First-principles data

According to r2SCAN meta-GGA, a Si dangling bond back-bonded to three C atoms near the interface of SiO2 on the polar (0001) and (000-1) faces of 4H-SiC (0.8 Å into the 4H-SiC from interface 1, the Si face, (0001), of 4H-SiC against SiO2, total charge +1, reaction: Si-H + H in a bond of the channel → bare Si + H2) (remark: one path at one site in one model; the H2 is bound to the site; the same calculation in HSE06 missed its lab check) has an energy of the initial state relative to the neutral dangling bond alone, H2 in the gas and a hole at the valence edge of 4H-SiC of -0.57 eV, an energy of the transition state relative to the neutral dangling bond alone, H2 in the gas and a hole at the valence edge of 4H-SiC of -0.06 eV and an energy of the final state relative to the neutral dangling bond alone, H2 in the gas and a hole at the valence edge of 4H-SiC of -0.95 eV.